DFT results

| Formula | Symmetry | System | Theory | Result | experiment |
|---|---|---|---|---|---|
| scheelite-type VYO$_{4}$ | - | 6 GPa | HSE06 hybrid DFT | computed bandgap 4.52 eV | VYO4 (I41/amd) at ambient pressure: band gap 3.8 eV |
| Y2FeC | Immm | spins alternating (110) planes | AM05 | atomic volume 20.3 Å³/atom | - |